Simulation summary

Compound & Case & Theory & Remark & Result \\
\hline
gas-phase dissociative ionization e⁻ + Ru(Me-amd)2(CO)2 → Ru(Me-amd)2(CO)⁺ + CO + 2 e⁻ & Me-amd: N,N'-dimethylacetamidinato & ωB97M-V//ωB97X-D3(BJ) & not checked against measurements & E_th (thermochemical, 0 K) 8.09 eV \\
amorphous In-Ga oxide (In:Ga = 1:1) & O atom (bonded to 1 In and 2 Ga at 1.84 to 2.18 Å), defect-free, quenched sample 3 & LAK on r2SCAN geometries & such values missed their lab check; a learned potential made the glass & C_Q(¹⁷O) 5.32 MHz \\
bare Ru(0001) & surface Ru atom (bonded to 9 Ru, and to O of the adsorbate; level with the adsorbate-free surface's top heavy atom) beside reacted HCOOH (split into CHO2 (on Ru) and H (on Ru)), coverage 0.99 per nm² & PBEsol ΔSCF on r2SCAN+rVV10 geometries & other products may be lower & Ru 3d5/2 core-level binding energy (CLBE, Fermi-level reference, aligned to one measured peak) 279.87 eV; Ru 3d5/2 CLS relative to the substrate component -0.12 eV \\
NbH2 on Si-terminated NbSi2(10-12) & - & r2SCAN+rVV10//rev-vdW-DF2 & the same calculation in rev-vdW-DF2 missed its lab check; the surface itself rearranges & formation energy using bulk niobium and the gas-phase H2 molecule as references -0.74 eV \\